First-principles data

SiO2 film on the Si(001) substrate, O atom (bonded to 2 Si at 1.63 Å with an angle of 128°; 3.4 Å from the defect's centre; 4.7 Å into the amorphous SiO2 from the interface) at a Si dangling bond (backed by three O) (charge 0; spin moment 1 μB; 3.1 Å into the amorphous SiO2 from the interface) in a stack
functional: PBEsol ΔSCF on HSE06 geometries
remark: atoms' shifts narrowly missed their lab check; one small model of the interface; the mean of any spin-split line
change in the same atom's O 1s binding energy on introducing the defect: 0.00 eV

gas-phase reaction TaCl3 → TaCl2 + Cl
functional: r2SCAN-D4//PBE0-D3(BJ)
remark: a ground state's spin is unsure
ΔrH(298 K): 469.9 kJ/mol